Calculated properties

[r2SCAN] Ca6Ge2O (Fm-3m): distance to the next valence band = 0.00 eV
[r2SCAN] NaCuCd2F8 (sodium copper cadmium fluoride) (Cmmm): field gradient Vzz (Na) = -1.98 ×10²¹ V/m², field gradient's asymmetry (Na) = 0.84, quadrupole coupling size (Na) = 4.99 MHz, highest NQR line (Na) = 2.77 MHz, field gradient Vzz (Cu) = 3.06 ×10²¹ V/m², field gradient's asymmetry (Cu) = 0.09